{"formula": "KCdP", "sg": "P6̄m2, hexagonal", "case": "element: K", "xc": "r²SCAN, harmonic", "root-mean-square displacement of K along one axis at 298 K by r2SCAN [Å]": 0.151}